Computed values

Calculations on MgPtZn2 (Pmmn, no. 59) with r²SCAN yield a computed band-gap energy of 0.00 eV.